## substitutional Sb at a site 0.7 Å below the Ru(10-10) surface, Sb displaced from the lattice site after relaxation
rev-vdW-DF2 results
remark: this method missed its lab check on pure metals
ΔE_sub (Sb from SbH3(g) − 3/2 H2(g), Ru to Ru(s)): -2.98 eV
E_segr from a like site at 4.6 Å depth to this site (negative if exothermic): -2.56 eV

## Li on Ti's site in amorphous TiN, mean over sites
RPBE on r2SCAN geometries results
remark: not checked against measurements; a learned potential made the glass
E_sub (vs. bulk Li and bulk Ti): 1.03 eV

## I substituting for one Ti atom in the first layer of the Ti(0001) surface, I displaced from the lattice site after relaxation
RPBE on rescaled rev-vdW-DF2 geometries results
remark: the same calculation in rev-vdW-DF2 missed its lab check on pure metals; magnetic, but relaxed without spin; metastable, as a structure with a displaced host atom lies lower
energy to replace one titanium atom with iodine, referred to gaseous HI less half a molecule of H2 and to solid titanium: -1.74 eV

## Ni/Si-terminated NiSi(111) with one Si atom 4.9 Å below the surface replaced by Mo, axes chosen so that b < a < c
RPBE on rescaled rev-vdW-DF2 geometries results
remark: the same calculation in rev-vdW-DF2 missed its lab check on pure metals
substitution energy of Mo for Si relative to bulk Mo and bulk Si: 2.53 eV

## W in place of one Ti atom 5.1 Å below the Si/Ti-terminated Ti5Si3(0001) surface
r2SCAN+rVV10 on rescaled rev-vdW-DF2 geometries results
remark: the same calculation in rev-vdW-DF2 missed its lab check on pure metals; the slab may have a lower magnetic state
substitution energy of W for Ti relative to bulk W and bulk Ti: 1.12 eV

## N substituting for one Ir atom 0.7 Å beneath the stepped Ir(211) surface, N displaced from the lattice site after relaxation
rev-vdW-DF2 results
remark: this method missed its lab check on pure metals; metastable, as the impurity lies over 1 eV lower away from the site
ΔE_sub (N from NH3(g) − 3/2 H2(g), Ir to Ir(s)): 2.50 eV
E_segr from a like site at 4.6 Å depth to this site (negative if exothermic): -2.02 eV

## Mo_Al defect 4.3 Å beneath the Al/Rh-terminated (110) surface of RhAl
r2SCAN+rVV10 on rescaled rev-vdW-DF2 geometries results
remark: the same calculation in rev-vdW-DF2 missed its lab check on pure metals
substitution energy of Mo for Al relative to bulk Mo and bulk Al: 3.73 eV

## single In-for-Mo substitution 1.5 Å under the terminating Si plane of Mo3Si(110), In displaced from the lattice site after relaxation
RPBE on rescaled rev-vdW-DF2 geometries results
remark: the same calculation in rev-vdW-DF2 missed its lab check on pure metals
ΔE_sub (In from InH3(g) − 3/2 H2(g), Mo to Mo(s)): -0.30 eV
E_segr from a like site at 4.1 Å depth to this site (negative if exothermic): -1.53 eV

## substitutional As at a site 4.4 Å below the W(110) surface
RPBE on rescaled rev-vdW-DF2 geometries results
remark: the same calculation in rev-vdW-DF2 missed its lab check on pure metals
ΔE_sub (As from AsH3(g) − 3/2 H2(g), W to W(s)): 1.36 eV

## Al/Sc-terminated Al3Sc(111) with one Sc atom 2.6 Å below the surface replaced by Hf
rev-vdW-DF2 results
remark: this method missed its lab check on pure metals
substitution energy of Hf for Sc relative to bulk Hf and bulk Sc: 0.18 eV
E_segr from a like site at 4.9 Å depth to this site (negative if exothermic): -0.01 eV

## Hf_Al defect in the topmost plane of the Al-terminated (100) surface of RuAl
rev-vdW-DF2 results
remark: this method missed its lab check on pure metals
substitution energy of Hf for Al relative to bulk Hf and bulk Al: -0.06 eV
E_segr from a like site at 5.8 Å depth to this site (negative if exothermic): 0.38 eV

## platinum substituting for a single nickel atom 3.8 Å beneath the nickel-terminated (100) surface of delta-Ni2Si, axes chosen so that b < a < c
RPBE on rescaled rev-vdW-DF2 geometries results
remark: the same calculation in rev-vdW-DF2 missed its lab check on pure metals; the clean slab may be magnetic
substitution energy of Pt for Ni relative to solid Pt and ferromagnetic bulk Ni: -0.03 eV